## reaction AlH2(acac)* → AlH2* + acac* on Al-terminated RuAl(100), acac: acetylacetonate
harmonic transition-state theory on RPBE//rev-vdW-DF2 results
remark: an earlier saddle may be higher
log10 of the forward rate constant in s⁻¹ at 200 °C: 3.4
log10 of the forward rate constant in s⁻¹ at 300 °C: 5.6
log10 of the forward rate constant in s⁻¹ at 400 °C: 7.1
log10 kb (s⁻¹ per site, unit coverages) at 300 °C: 11.1
base-10 logarithm of the reactive sticking coefficient at 300 °C: -2.6

## amorphous multicomponent oxide with In, Ga and Zn cations in a mole ratio of 3:1:1, In atom (bonded to 6 O; 3.91 Å from the defect) at interstitial H (charge -1; as H on metal; nearest metals In at 1.8 Å, Zn at 1.9 Å, Ga at 2.7 Å, In at 2.9 Å and In at 3.3 Å)
r2SCAN results
remark: not checked against measurements; a learned potential made the glass; usually not the lowest form at this charge; without the cell's charged background, about 0.2 eV higher per unit of positive charge; with the core hole its sign may differ
initial-state chemical shift of the In 1s binding energy from its mean in the defect-free film: -0.21 eV
In 1s binding energy shift without final-state effects, relative to the same atom in the absence of the defect: 0.06 eV

## amorphous multicomponent oxide with In, Ga and Zn cations in a mole ratio of 2:3:1, O atom (of those within 4 Å) whose 1s level changes most at an O vacancy (charge 0)
LAK ΔSCF on r²SCAN geometries results
remark: not checked against measurements; a learned potential made the glass; some sites may ionize in a larger cell
average O 1s chemical shift from the mean oxygen binding energy in the defect-free film (7 sites): -0.23 eV
O 1s BE shift vs. the defect-free film's O mean (lowest of 7 sites): -0.65 eV
O 1s chemical shift with respect to the average O 1s binding energy in the defect-free film, highest of 7 sites: 0.43 eV
1σ of the O 1s CLS (N = 7 sites): 0.41 eV

## gaseous TiFCl2⁻, triplet, anion of: dichlorofluorotitanium
r²SCAN-D4//ωB97X-D3(BJ) results
remark: the singlet is spin-contaminated, so the true gap may differ much
ΔE(triplet → singlet) excluding zero-point energy: 0.16 eV

## non-crystalline Al₂O₃ with 7.2 surface OH groups per square nanometer, MoCl5 adsorbed on a full inhibitor layer of pyrrole (bound by pyrrole + OH* → C4H4N* + H2O; 2.7 per nm²), at a gas pressure of 10 Pa, in a 1.11 nm² simulation cell
transition-state theory on optB88-vdW//r²SCAN+rVV10 results
remark: not checked against measurements; one patch of a glass that a learned potential made; the slab has a lower form; with estimated vibrations
log10 θeq of the intact molecule at 400 °C, neglecting reactions: -4.5

## CH₃C(CH₃)O* dissociation to CH₃C(CH₂)O* + H* at the (110) surface of molybdenum
rev-vdW-DF2 results
breaking C-H bond distance at the TS: 1.50 angstrom
magnitude of the imaginary vibrational wavenumber at the saddle point, slab kept rigid: 927 cm^-1
net charge on the adsorbate at the saddle point (Bader partitioning): -1.03 e
ZPE(TS) − ZPE(reactant state): -0.13 eV

## amorphous multicomponent oxide with In, Ga and Zn cations in a mole ratio of 4:1:1, O atom (bonded to 3 In at 2.06 to 2.18 Å), defect-free quenched configuration #1
r2SCAN results
remark: such values missed their lab check; a learned potential made the glass
electric quadrupole coupling constant C_Q of the O-17 nucleus: 5.74 MHz
EFG asymmetry parameter η: 0.50

## polar orthorhombic Hf₀.₅Zr₀.₅O₂ (space group Pca2_1) with 12.5% of the cations replaced by Ga and 12.5% by Ta, zero stress, one Hf₁₂Zr₁₂Ga₄Ta₄O₆₄ special quasirandom structure (SQS)
HSE06 results
remark: not checked against measurements; the polar phase is strongly distorted; uncertain, as one strain is very soft
Hill-averaged bulk modulus: 112 GPa
GH: 58 GPa

## amidinate ligand loss from Al(CH₃CH(CH₂)CH₃)2(Me-amd)* to give Al(CH₃CH(CH₂)CH₃)2* and Me-amd* on Al/Ir-terminated IrAl(110), Me-amd: N,N'-dimethylacetamidinate
r²SCAN+rVV10//rev-vdW-DF2 results
remark: the same calculation in rev-vdW-DF2 missed its lab check; the saddle has no imaginary mode on a rigid slab
Ea from the adsorbed reactant: 0.11 eV
transition-state level on the energy profile, with the gas-phase reactant as zero: -2.56 eV

## gaseous As(SH), name: (sulfanyl)arsenic
ωB97X-D3(BJ) results
d(As–S): 2.194 angstrom

## amorphous In-Ga-Zn oxide (In:Ga:Zn = 1:3:2), O atom (bonded to 1 In, 1 Ga and 1 Zn; 3.34 Å from the defect) at interstitial H (charge +1; as a hydroxyl; nearest metals Ga at 2.3 Å, Zn at 2.4 Å, Ga at 3.3 Å, Zn at 3.3 Å and Zn at 3.4 Å)
r2SCAN results
remark: not checked against measurements; a learned potential made the glass; without the cell's charged background, about 0.2 eV higher per unit of positive charge; with the core hole its sign may differ
initial-state chemical shift of the O 1s binding energy from its mean in the defect-free film: -0.16 eV
O 1s binding energy shift without final-state effects, relative to the same atom in the absence of the defect: 0.00 eV

## palladium cluster containing 2 atoms, supported on copper(100), energetically preferred flat adsorption geometry
r²SCAN+rVV10 results
minimum Pd–Pd distance within the cluster: 2.68 angstrom
distance to the nearest surface Cu atom: 2.46 angstrom
cluster charge by Bader (QTAIM) partitioning: -0.51 e
cluster net spin magnetic moment from Hirshfeld analysis: 0.0 Bohr magnetons
cluster/support interaction energy with the isolated cluster kept at its adsorbed geometry (positive for attraction): 6.83 eV

## amorphous In2O3, O atom (bonded to 4 In; 3.98 Å from the defect) at an O vacancy holding two H (charge +2; as one H on metal and a hydroxyl; the missing O was bonded to 4 In; nearest metals In at 1.9 Å, In at 2.2 Å, In at 2.3 Å, In at 2.5 Å and In at 3.7 Å)
LAK on r²SCAN geometries results
remark: such values missed their lab check; a learned potential made the glass
electric quadrupole coupling constant C_Q of the O-17 nucleus: 1.92 MHz

## monoclinic osmium disilicide (C2/m, #12), r²SCAN geometry, b < c < a setting
LAK + Boltzmann transport with a constant relaxation time results
remark: the same calculation in r2SCAN missed its lab check on Hall coefficients for a constant mean free path; its Fermi surface is small, so slight doping could change this greatly; it has a gap, or nearly one, in some functional, so may be no metal; a component's sign depends on the scattering that is assumed; so anisotropic that a polycrystal's value can lie far from the mean
ordinary ⟨RH⟩ (295 K, B → 0, orientation average): -47.9 ×10⁻¹⁰ m³/C

## Ru(0001), with a quarter layer of O in hcp hollows (2×2), C atom (bonded to 3 H and C) of intact adsorbed Pt(MeCp)Me3, coverage 0.99 per nm²
PBEsol ΔSCF on r²SCAN+rVV10 geometries results
remark: not checked against measurements; partly dissociated, with a bond stretched by over 18%
core-level C 1s binding-energy shift (relative to C bonded to 3 H and C in gaseous Pt(MeCp)Me3, after adding the adsorbate-free surface's work function): -0.60 eV

## thermal ALD of RhSi on Si-terminated MnP-type RhSi(011) (axes b < a < c) from Rh(acac)(CO)2, then SiCl4, then H2, doses: 10 Pa for 2 s then 100 Pa for 10 s then 100 Pa for 10 s, with 5 s purges, acac: acetylacetonate
a mean-field microkinetic model on rev-vdW-DF2 (worse than guessing on published processes) results
remark: this model missed its lab check; growth from the precursor alone may be false; the precursor already loosens a ligand as it lands; the model has no sink for the precursor's carbon, so any that stays limits growth; self-limited growth, off the film's composition; not yet steady
net Rh GPC at 300 °C: 0.60 atoms/nm²
net Si GPC at 300 °C: 0.13 atoms/nm²

## orthorhombic RuTiGe (Ima2, #46), geometry optimized at the r²SCAN level, axis convention c < a < b
HSE06 results
product of bulk resistivity and electron mean free path for current along a, with constant mean free path: 27.7 ×10⁻¹⁶ Ω m²
ρ₀λ product along b (constant mean free path approximation): 102 ×10⁻¹⁶ Ω m²
(ρ₀λ)_c, constant mean free path: 65.6 ×10⁻¹⁶ Ω m²
resistivity times electron mean free path (same λ for all states, from the directional mean of the conductivity): 49.0 ×10⁻¹⁶ Ω m²

## unsupported 6-cation-layer (001) slab cleaved from ferroelectric o-HfO₂ (Pca21), polar direction c, O → 2 Cl exchanges at a density of 1 per 26 Å² per surface, face signs follow the as-cut polarization
r²SCAN+rVV10 results
remark: not checked against measurements; the film left that phase as it relaxed, and what it became depends on the search; rough, as the bare film leaves this phase
ΔE_rxn per O exchanged for 2 Cl (clean-slab reference, HCl consumed, H₂O formed, negative if favored): -0.917 eV

## TiO₂:Zr (rutile, 1 Zr_Ti in 8 f.u.), (001) film at -2% biaxial strain, space group C2, the ideal rutile cell's axes a ≤ b, single domain at 0 K and fixed strain
LDA results
remark: the same calculation in r2SCAN+rVV10 missed its lab check; functionals disagree on whether it's polar; the cell is polar, so this may be a frozen ferroelectric's response; undoped rutile TiO2 comes out much too soft
cross-plane relative permittivity εr from the D–E chord between ±1 MV/cm: 189
out-of-plane induced polarization at 1 MV/cm: 16.61 μC/cm²
energy-storage density W at 1 MV/cm normal to the film: 7.60 J/cm³

## polar orthorhombic Hf₀.₅Zr₀.₅O₂ (space group Pca2₁), (101) film, equibiaxial strain 0%, one SQS realization, cell contents Hf₁₆Zr₁₆O₆₄
HSE06 on r²SCAN+rVV10 geometries results
remark: not checked against measurements
calculated E_gap: 5.72 eV

## h-boron nitride (P6₃/mmc, #194), C in an interstitial position
r²SCAN+rVV10 results
remark: the spin is unsure; a lower state may be missing
N_unpaired (q = +2): 0.0
N_unpaired (q = +1): 1
N_unpaired (q = -1): 1
N_unpaired (q = -2): 0.0
μ_C in the PAW sphere at defect charge state q = +1: 0.47 Bohr magnetons
μ_C in the PAW sphere at defect charge state q = -1: 0.44 Bohr magnetons

## (2,4-dimethylpentadienyl)(ethylcyclopentadienyl)ruthenium adsorbed on bare Co(0001), adsorbed as the whole molecule, 0.68 per square nanometre
r²SCAN+rVV10 results
remark: partly dissociated, with a bond stretched by over 18%; at best metastable, as a reacted form is lower in r2SCAN+rVV10
net charge of the adsorbed species by Bader partitioning: -0.80 e
Φ(with adsorbate) − Φ(without adsorbate): -1.48 eV
unsigned net spin moment of the adsorbate by Hirshfeld population analysis: 0.14 Bohr magnetons

## Ir(111), with a quarter layer of O in fcc hollows (2×2), surface Ir atom (bonded to H and 9 Ir, and to Si of the adsorbate; 1.1 Å below the adsorbate-free surface's top heavy atom; one of 2 alike) beside reacted SiH3 (split into Si (on Ir and O), OH (with O from the slab, with no bond to the surface) and 2 × H (on Ir)), coverage 0.98 per nm²
r²SCAN ΔSCF on r²SCAN+rVV10 geometries results
remark: its lab check passed, but had no case like this; other products may be lower
Ir 4f7/2 core-level binding energy relative to EF (calibrated against one experimental peak): 60.68 eV
Ir 4f7/2 chemical shift referenced to the substrate's own Ir 4f7/2 line: -0.13 eV
initial-state term of ΔEB(Ir 4f7/2) relative to the substrate line: -0.42 eV
final-state contribution to the Ir 4f7/2 core-level shift relative to the substrate peak: 0.29 eV

## anation of [La(H₂O)₉]³⁺ by C₂H₄NO₂⁻ in aqueous medium to yield [La(C₂H₄NO₂)(H₂O)₈]²⁺ and H₂O, ligand, in any protonation state: glycinate
ωB97M-V/C-PCM//B3LYP-D4 with no outer waters results
remark: the same calculation in ωB97M-V/SMD missed its lab check
log10 K_assoc at T = 25 °C: 12.6

## amorphous indium-gallium oxide (1:1 In:Ga), O atom (neighbours Ga at 1.91 Å (which has 5 O), In at 2.09 Å (4 O), In at 2.13 Å (5 O); 3.06 Å from the defect) at an O vacancy (charge 0; the missing O was bonded to 2 In and 1 Ga; nearest metals In at 1.8 Å, In at 2.3 Å, Ga at 3.0 Å, Ga at 3.1 Å and Ga at 3.3 Å)
r2SCAN results
remark: not checked against measurements; a learned potential made the glass; with the core hole its sign may differ
initial-state chemical shift of the O 1s binding energy from its mean in the defect-free film: -0.30 eV
O 1s binding energy shift without final-state effects, relative to the same atom in the absence of the defect: -0.33 eV

## gas-phase dissociative ionization e⁻ + MoF5(NHMe) → MoF5⁺ + NHMe + 2 e⁻
r²SCAN-D4//ωB97X-D3(BJ) results
remark: not checked against measurements
reaction threshold energy from thermochemistry at 0 K: 12.07 eV

## oxygen-deficient La-doped rutile TiO₂ (2 Ti-site La and 1 O vacancy in 8 f.u.), energetically preferred among sampled configurations, (110) thin film coherent with SnO₂, P1 structure, axes a ≤ b of the rutile parent cell
PBEsol results
remark: not checked against measurements; the rutile cell is probably only metastable; the rutile cell is partly reconstructed; functionals disagree on how polar it is; for one orientation of the dopants; undoped rutile TiO2 comes out much too soft; includes local shifts around the defects
average polar displacement of Ti along a: 0.017 angstrom
average polar shift of Ti in the b direction: 0.010 angstrom
average Ti polar off-centering along c: 0.009 angstrom
ionic polarisation using formal charges: 3.6 μC/cm²

## aqueous cleavage of the B-O bond of [B(OH)2F-OSiH3]⁻ (a cluster model of borosilicate glass) by water (helped by H3PO4), 3 extra explicit H2O, [etchant] = 1 M, dissociative mechanism
r²SCAN-D4/SMD//B3LYP-D4 results
remark: this method missed its lab check
Gibbs energy of activation at 25 °C taken as the largest increase from the reactants or any preceding minimum: 26.7 kJ mol⁻¹
log10 of the pseudo-first-order Eyring rate constant per bond in s⁻¹ at 25 °C and 1 mol/L etchant: 8.1

## loss of one F atom from adsorbed MoF₃ to the surface, forming MoF₂* and F*, on Si-terminated MoSi₂(112) in the tetragonal phase
rev-vdW-DF2 results
remark: this method missed its lab check; further bonds break past the saddle
Ea from the adsorbed reactant: 0.06 eV

## wz-Zn₀.₆₇Mg₀.₃₃O with a cation-site Be concentration of 8.33%, unstressed, one Zn₂₈Mg₁₆Be₄O₄₈ SQS, uniform polarity inversion across the flat-layer hexagonal state
r²SCAN+rVV10 results
volume per cation site (TS): 21.57 Å^3
c/a at the transition state: 1.303
calculated E_gap (at the transition state): 2.18 eV

## vacuum-separated Hf₀.₅Zr₀.₅O₂ (110) slab containing 6 cation planes and constructed from the tetragonal structure (space group P42/nmc), 3.6 × 3.6 × 5.2 Å cell setting, Hf/Zr ordered in alternate layers, 2 O removed per 26 Å² of each surface and 2 F added per atom removed
PBEsol on r²SCAN+rVV10 geometries results
remark: not checked against measurements; it may have no barrier to the lower form; only metastable
γ_surf (mean of both faces, relative to the crystal and free HF and H2O at 0 K): -1.25 J m-2
total energy referenced to the monoclinic (P21/c) bulk crystal and isolated HF and H₂O at T = 0 K: -235.2 meV per cation
ΔE_rxn per O exchanged for 2 F (clean-slab reference, HF consumed, H₂O formed, negative if favored): -2.550 eV
abs(E_vac(top face) − E_vac(bottom face)): 0.00 eV

## α-cristobalite SiO₂(101) surface with 4.9 single silanols/nm², etch step (*O)3SiF + NH3(g) → (*O)2SiF(NH2) + *OH (NH3 breaking the Si-O back bond), in-plane cell area of 1.63 nm²
transition-state theory on HSE06-D3(BJ)//r²SCAN+rVV10 with a CCSD(T) cluster correction results
remark: r2SCAN+rVV10 missed its lab check on barriers; a higher saddle may lie on the way
log10 of the forward rate per vacant site (s⁻¹) from the gas at a reactant partial pressure of 1 Torr and 250 °C: -10.2
log10 of the forward rate per vacant site (s⁻¹) from the gas at a reactant partial pressure of 1 Torr and 600 °C: -5.2
log10 of the rate constant in s⁻¹ for passage from the adsorbed state through the TS at 25 °C: -21.1
log10 of the rate constant in s⁻¹ for passage from the adsorbed state through the TS at 250 °C: -7.0
log10 of the rate constant in s⁻¹ for passage from the adsorbed state through the TS at 600 °C: 0.5